Calculated properties

DFT (r2SCAN) predicts that diffusion of the pair of substitutional Cu and a vacancy on N sites along the Σ3 (112)[1-10] symmetric tilt grain boundary in rock-salt TiN (remark: not checked against measurements) has a segregation energy from the same defect in bulk TiN (negative if bound) of -4.14 eV.